Computed values

Formula	Space group	System	Theory	Remark	Result
Al₂Ga₅InN₈	P3m1, trigonal	-	DFT-r2SCAN	-	lattice parameter a 3.203 Å; cell length c 20.93 Å
AuPt₂Sc₃	P4/mmm, tetragonal	-	OFR2	-	DOS within ~0.4 eV of E_F 0.619 states/eV per atom
As₂BiY₃	P-3m1, trigonal	-	DFT-PBEsol	-	c33 114.5 GPa; c44 62.12 GPa; VRH Poisson's ratio 0.261; longitudinal wave velocity of the polycrystalline aggregate 4.415 km s⁻¹; transverse elastic wave velocity in the polycrystal 2.510 km s⁻¹; elastic Debye temperature θ_D 281.3 K
GeNbPt(11-20) surface	P-6m2, hexagonal	film thickness 12.9 Å	DFT-PBEsol	doubtful	DOS within ~0.2 eV of E_F 0.673 states/eV per atom